Computed values

According to r2SCAN with HSE06 band edges, a C substitutional on N in Li8N2Se (I41md, tetragonal) has an emission width at 300 K (hole capture at charge -1) of 0.51 eV. According to DFT (r2SCAN), a vacant O site in zincite (ZnO) has a transition level above valence band (+2/0) of 0.67 eV. At the DFT (r2SCAN) level, the (001) Ca3PtZn3 surface (C2/m, monoclinic) (top layer Zn, then CaPt) shows an outer atoms move out from slab middle (Zn) of -0.20 Å. At the DFT (r2SCAN) level, the (001) surface of Nb2P5 (Pnma) (ending in P over P, 2 Nb and P) shows a surface energy of 0.98 J/m². At the DD-RSH-CAM level, a S substitutional on O in rh-In2O3 (remark: further charges may be stable) shows a transition level above valence band (+4/+2) of 1.95 eV, a transition level below conduction band (+4/+2) of 1.76 eV, a transition level above valence band (+2/0) of 2.10 eV and a transition level below conduction band (+2/0) of 1.61 eV. According to r2SCAN+rVV10, the (001) Tl2CeP2S7 surface (P21/c, monoclinic) (top layer TlS, then P) has an empty surface states below conduction bottom of 0.22 eV and a tensile surface stress averaged over directions of 0.4 N/m. At the DFT (r2SCAN) level, the (10-11) MnFe3Si4 surface (R3, rhombohedral) (top layer FeSi, then Si and, on the other side, top layer FeSi, then MnSi) shows a mean surface energy of 1.99 J/m² and a mean tensile surface stress averaged over directions of 1.8 N/m. According to r2SCAN with HSE06 band edges, a Ta antisite on the Bi site in BiTa7O19 (P-6c2, hexagonal) (growth conditions most conducive to defect formation) has a formation energy with Fermi level at valence band top (charge +2) of -3.59 eV, a formation energy with Fermi level at valence band top (charge +1) of -0.06 eV and a formation energy with Fermi level at valence band top (charge 0) of 4.29 eV.